AlInP2(100) [P-4m2] [zincblende (110)]/CdS(110) [F-43m] heterojunction by HSE06 (remark: not checked against measurements) -> VBM of AlInP2 relative to CdS 0.86 eV, CBM of AlInP2 relative to CdS 0.94 eV
Sc2Te3(001) [Fddd] contacted by LuPd(110) [Pm-3m] by r2SCAN+rVV10 with HSE06 band edges (remark: this method failed a lab check: a barrier's change between two metals on one substrate) -> φBn 0.12 eV, φBp 0.21 eV
ZrO2(001) [P42/nmc] contacted by TiSi2(010) [Fddd] by r2SCAN+rVV10 with HSE06 band edges (remark: this method failed a lab check: a barrier's change between two metals on one substrate) -> φBn 0.92 eV, φBp 4.78 eV
TiAlN2(001) [P4/mmm] [rock salt (100)]/PbF2(111) [Fm-3m] by r2SCAN+rVV10 (remark: this method failed a lab check: work of separation) -> interface separation energy 1.70 J/m^2
GeH on SnS by r2SCAN+rVV10 -> interlayer binding energy 10.68 meV Å⁻², interlayer distance 2.59 Å, potential step due to the interface dipole -0.046 eV
S-for-Si substitution at the C49-TiSi2(021)//Si(110) interface, at a coverage of 0.6 × 10¹⁴ atoms cm⁻² by r2SCAN (remark: another sort of site lies lower; the contact is strongly strained; an idealized interface; this method failed its lab check) -> energy of segregation from the silicon interior to the interface -2.33 eV, ΔE_seg from C49-TiSi2 -1.35 eV
I4/mcm AgAuF4(112) on R-3m KErTe2(0001) by r2SCAN+rVV10 -> interface separation energy 0.63 J/m^2, shortest film–substrate distance 2.50 Å, interface dipole potential step ΔV 4.53 eV
La2SiO5(010) [P21/c]/Ru(0001) [P63/mmc] by r2SCAN+rVV10 (remark: this method missed its lab check) -> film's out-of-plane static permittivity 14.7
monolayer SnSe on Al(111) by r2SCAN+rVV10 with HSE06 band edges (remark: this method failed a lab check: a barrier's change between two contacts, against spectra) -> φBn 0.618 eV, φBp 0.927 eV
P4/mmm FePt(001) on C2/m CoGe(001) by r2SCAN+rVV10 -> interface separation energy 4.78 J/m^2, shortest film–substrate distance 2.29 Å
SrCN2(01-12) [R-3m]/YScO3(100) [Pnma] by r2SCAN+rVV10 -> interface separation energy 1.26 J/m^2, shortest film–substrate distance 2.37 Å, interface dipole potential step ΔV -0.48 eV
Cmce P(010) on F-43m GaSb(100) by r2SCAN+rVV10 with HSE06 band edges -> VBM of P relative to GaSb -0.19 eV, CBM of P relative to GaSb -0.41 eV
film of crystalline TiAlN2 on Al2O3 by r2SCAN (remark: a learned potential made the glass) -> work function Φ of the detached electrode 2.443 eV, work per unit area to separate the interface without relaxation 1.556 J/m^2
Pm-3m ZrIr3(110) on Pnma Sb2S3(100) by r2SCAN+rVV10 with HSE06 band edges (remark: this method failed a lab check: a barrier's change between two metals on one substrate) -> φBn 0.72 eV, φBp 1.07 eV
InAs(110) [F-43m]/CuAlTe2(110) [I-42d] heterojunction by r2SCAN+rVV10 with HSE06 band edges -> VBM of InAs relative to CuAlTe2 0.09 eV
double-layer As by r2SCAN+rVV10 -> separation work 0.211 J/m^2, tangential stiffness 10.1 GPa/nm, vertical distance between the layers' facing surface atoms 3.366 Å
film of crystalline Ta3MoN4 on ZrO2, with 7 interfacial O atoms per nm² by r2SCAN with HSE06 band edges (remark: a learned potential made the glass; doubtful) -> φBp 3.076 eV
Au(Hg) alloy at 650 K by r2SCAN -> grain-boundary segregation free energy ΔG_seg -0.255 eV, most negative segregation energy -0.279 eV, ΔV per solute atom 3.359 Å^3
film of crystalline Ti3Ir on HfO2, with 2 interfacial O atoms per nm² by r2SCAN (remark: a learned potential made the glass) -> work function Φ of the detached electrode 3.946 eV, work per unit area to separate the interface without relaxation 4.459 J/m^2
lanthanum impurity on the Ti site at the C49 TiSi2(010)/Si(001) interface, at a coverage of 1.69 × 10¹⁴ atoms cm⁻² by r2SCAN (remark: a lone dopant may differ; an idealized interface; this method failed its lab check) -> change in the conduction-band Schottky barrier with dopant segregation (doped − undoped) -0.04 eV
hydrogen interstitial defect at the junction of C49-TiSi2(010) with silicon (001), at a coverage of 0.84 × 10¹⁴ atoms cm⁻² by r2SCAN (remark: another sort of site lies lower; the contact is strongly strained; an idealized interface; this method failed its lab check) -> energy of segregation from the silicon interior to the interface -1.47 eV, ΔE_seg from C49-TiSi2 -0.85 eV
Ni3P(101) [I-4]/As2O5(110) [P212121] by r2SCAN+rVV10 -> shortest film–substrate distance 1.64 Å, interface dipole potential step ΔV -0.14 eV
1L MoS2 on a ZrN(100) electrode by r2SCAN+rVV10 with HSE06 band edges (remark: this method failed a lab check: a barrier's change between two contacts, against spectra) -> φBn 0.224 eV, φBp 1.854 eV
KCuO2(110) [Cmcm] contacted by CoSn(10-10) [P6/mmm] by r2SCAN+rVV10 with HSE06 band edges (remark: this method failed a lab check: a barrier's change between two metals on one substrate) -> φBn 0.55 eV, φBp 2.40 eV